Computed values

rev-vdW-DF2 gives a parallel-oriented BN bilayer during a lateral shift of its top layer from Ab Bc to Ab Ca stacking (vertical pressure P_z = 1 GPa, site labels in bottom-up order, uppercase anions) (remark: not checked against measurements; sensitive to the choice of valence shells) a sliding barrier ΔE of 5.46 meV per unit cell, a lateral sliding barrier divided by the in-plane cell area of 1.002 meV/Å² and a maximum lateral force per unit area during interlayer sliding of 344 MPa. PBEsol gives P at the Σ5 (001) twist grain boundary in fcc Cu (one solute atom per 0.64 nm²) (remark: only its sign in r2SCAN was checked against measurements) a Rice-Wang strengthening energy per solute atom (positive = strengthening, negative = embrittling), solute left at its as-cleaved site of -0.38 eV. PBEsol on HSE06 geometries predicts that an O self-interstitial in alpha-aluminum oxide in R-3c (charge +1, spin 1/2, about C1 symmetry, nucleus: O with 1 O at 1.33 Å and 1 Al at 1.76 Å, part of the defect and with the most spin) has an isotropic ¹⁷O hyperfine constant A_iso of -18.1 MHz, an axial component of the ¹⁷O hyperfine tensor, (A∥ − A_iso)/2 of -83.4 MHz, a C_Q(¹⁷O) of 14.1 MHz and a ∫(ρ↑ − ρ↓) dV over the atom's Voronoi cell of 0.458 electrons. transition-state theory on optB88-vdW//r2SCAN+rVV10 (no better than guessing on published processes) predicts that the initial uptake of trimethylindium with no inhibitor on bare Mo(110) vs. a-HfO2 (6.7 OH/nm²) (precursor pressure at the surface 10 Pa) (remark: r2SCAN+rVV10 missed its lab check on sticking probabilities; first steps on ideal surfaces, not a film's selectivity; one patch of a glass that a learned potential made; this approach missed its lab check on selectivity; uptake on Mo(110) may be too high) has a base-10 logarithm of the uptake rate on Mo(110) relative to HfO2 at 150 °C of 0.0, a base-10 logarithm of the uptake rate on Mo(110) relative to HfO2 at 250 °C of 0.0 and a base-10 logarithm of the uptake rate on Mo(110) relative to HfO2 at 350 °C of 0.2. ωB97M-V//ωB97X-D3(BJ) predicts that the gas-phase reaction Ru(C2H5)Cp(CO) + Si(OH)(CH3)(OSiH3)2 → RuH(OSi(CH3)(OSiH3)2)(C2H5)Cp(CO) (second reactant: a molecular model of a silanol beside a methyl; surface modeled: a low-k organosilicate) has a transmission coefficient κ (Eckart tunneling, highest TS, 100 °C) of 2.4, a transmission coefficient κ (Eckart tunneling, highest TS, 200 °C) of 1.7, a transmission coefficient κ (Eckart tunneling, highest TS, 300 °C) of 1.4 and a transmission coefficient κ (Eckart tunneling, highest TS, 400 °C) of 1.3. r²SCAN predicts that S in place of Si at the coincidence phase boundary where Si-terminated CoSi2(111) meets Si-terminated 3C-SiC(111) (1 solute per 1.10 nm², 9:13 surface unit cell match, twist angle 13.9°, SiC strain 1.5% and 1.5%) (remark: not checked against measurements; an idealized interface, with no sites tried inside the SiC; includes a transfer of charge that parted faces wouldn't have) has an energy of segregation to the SiC free surface created by fracture, from a substitutional site in bulk CoSi2 (negative if exothermic) of -1.74 eV. optB88-vdW//r2SCAN+rVV10 gives the reaction Ru(tmm)(CO)2* + H2 → Ru(tmm)(CO)2(H2) (which leaves the surface) on amorphous Si3N4 with 4.3 NH2 and 4.3 NH per nm², carrying the product of Ru(tmm)(CO)3 → Ru(tmm)(CO)2* + CO (slab cell with a surface area of 1.16 nm²) (remark: not checked against measurements; its edge-sharing tetrahedra may be unusually reactive; one patch of a glass that a learned potential made; the slab has a lower form) a ΔE_r for forming the adsorbed products from the non-interacting reactants of 0.18 eV, a net reaction energy with reactants and products at infinite separation of 1.00 eV and a desorption energy of the gaseous by-product of 0.81 eV. transition-state theory on ωB97M-V//r2SCAN+rVV10 gives the reaction MoO2(acac)2 → MoO2(acac)* + acac* (MoO2(acac)2 = bis(acetylacetonato)dioxomolybdenum) on amorphous TiO2 with 4.1 OH per 100 Å² of surface (in-plane cell area 1.46 nm², pressure of the gas 10 Pa) (remark: r2SCAN+rVV10 missed its lab check on sticking probabilities; a higher saddle may lie on the way; a lower, reacted state exists; an unconfirmed saddle; an upper limit; crowded by its periodic images; one patch of a glass that a learned potential made; the product can fall back, so it assumes a further step that takes 1 s) a base-10 logarithm of the per-site net rate in s⁻¹ at 150 °C, assuming no competing reactions of 3.4, a base-10 logarithm of the per-site net rate in s⁻¹ at 250 °C, assuming no competing reactions of 1.7, a base-10 logarithm of the per-site net rate in s⁻¹ at 350 °C, assuming no competing reactions of -1.4 and a base-10 logarithm of the per-site net rate in s⁻¹ at 450 °C, assuming no competing reactions of -3.6. PBEsol gives wurtzite AlN doped with 33.3% Gd on the cation sites ((0001) layer under equibiaxial strain of +1%, one Al32Gd16N48 special quasi-random cell, domain-wall-free polarity inversion through the h-BN-like layered structure) (remark: not checked against measurements) an energy barrier to polarisation reversal, ΔE_b of 290.8 meV per formula unit and a total energy change on polarization reversal with the dopant configuration frozen of 1.7 meV per formula unit. BEEF-vdW on rescaled rev-vdW-DF2 geometries predicts that subsurface interstitial C under the Si-terminated tetragonal WSi2(112) surface (1.2 C atoms/nm², most stable site up to 2.15 Å deep) (remark: the same calculation in rev-vdW-DF2 missed its lab check on pure metals) has an E_abs(C) relative to gas-phase CH4 minus 2 H2 (negative = energetically favorable) of 3.02 eV and a ΔE vs. C(ads) of 0.85 eV. r²SCAN predicts that H_i in a-InGaZnO4 (quench rate 3 K/ps) (0 charge state, H–Zn bond length 1.82 Å, shortest H···O distance 2.52 Å) (remark: a learned potential made the glass) has a net Bader charge of H of -0.07 e. r2SCAN+rVV10 gives the reaction In(HCOO)2* + F* → In vacancy + InF(HCOO)2(g) at a top In atom (originally bonded to 3 O and 3 F) on fluorinated bixbyite In2O3(111), with 3.4 F per nm² (1.78 nm² cell) (remark: not checked against measurements; a state may be metastable) an energy to desorb the etch product of 5.57 eV.